| crystal | space group | case | method | remark | result |
|---|---|---|---|---|---|
| Mg₃PtAu₂ | No. 123 | - | MACE-MPA-0 (machine-learned potential) | without LO-TO splitting | highest zone-center phonon frequency 263 cm-1 |
| MgCdZn₄Se₄STe | No. 1 | - | SCAN | - | mean electron effective mass 0.14 m_e |
| yavapaiite-type BaZrP₂O₈ | - | - | MACE-MPA-0+D3(BJ) (machine-learned potential) | - | volume 15 Å³/atom |
| AlGaTe5 | I-4 | - | LDA | - | computed smallest direct gap 1.357 eV |
| Cu₂B₂S₃Se | No. 5 | +1% biaxial strain in the (001) plane | r2SCAN | - | static dielectric constant 9 |
| Rb2PdF2I2 | Pmm2 | - | optB88-vdW | - | volume 31 Å³/atom |
| Fe₂Mn₃Ni | No. 12 | on the lattice of Fe2Pd3Ni | SOGGA11 | - | computed band gap 0.0 eV |
| LaYTa₂O₈ | No. 3 | +2.4% biaxial strain in the (001) plane, other dimensions held | r2SCAN | without LO-TO splitting | highest zone-center phonon frequency 777 cm-1 |
| Au₅Si | No. 189 | - | WC | - | density of states within about 0.2 eV of the Fermi level 0.339 states/eV per atom |
| CsCaCO3F | P-6m2 | - | HSE06 | - | density 3.646 g/cm³; mean distance to the nearest neighbour 1.843 Å; lattice constant a 5.255 Å; lattice constant c 4.799 Å; mean distance from the Cs site to its 9 nearest neighbours 2.992 Å |
| CaMgS₂ | No. 123 | - | r2SCAN | - | mean electron effective mass 0.35 m_e |
| In₂Al₅P₇ | No. 160 | - | r2SCAN | without LO-TO splitting | highest zone-center phonon frequency 482 cm-1 |